Calculated properties

trigonal bismuth telluride (Bi2Te3) (P-3c1, no. 165) by optB86b-vdW → net spin moment 0.00 μB per atom
orthorhombic polonium monosulfide (PoS) (Cccm, no. 66) by r2SCAN+rVV10 → net spin moment 0.00 μB per atom
trigonal N6Zr5 (P-3m1, no. 164) by DFT (r2SCAN) → net spin moment 0.00 μB per atom
cubic Al8Cu6LaO24Tl (Pm-3, no. 200) by DFT (r2SCAN) → net spin moment 0.00 μB per atom
tetragonal AgAlI4 (P-42c, no. 112) by r2SCAN+rVV10 → net spin moment 0.00 μB per atom
orthorhombic Cs2Mg3Te4 (Ibam, no. 72) by r2SCAN+rVV10 → net spin moment 0.00 μB per atom
cubic S6Se2Ti3Zn2 (P4332, no. 212) by r2SCAN+rVV10 → net spin moment 0.00 μB per atom
Cs2Ta2Te3S3 (Cm) by r2SCAN+rVV10 → net spin moment 0.00 μB per atom
CsLa3Ir3Si10 (Amm2) by DFT (r2SCAN) → net spin moment 0.00 μB per atom
monoclinic AsNbO4 (P21/c, no. 14) by r2SCAN+rVV10 → net spin moment 0.00 μB per atom
monoclinic CaHfSe6Y2 (C2/m, no. 12) by r2SCANh → net spin moment 0.00 μB per atom
trigonal I18Pb8RuTb18 (P-3m1, no. 164) by r2SCAN+rVV10 (remark: 4f moments left out; the magnetic order is undecided) → net spin moment 0.02 μB per atom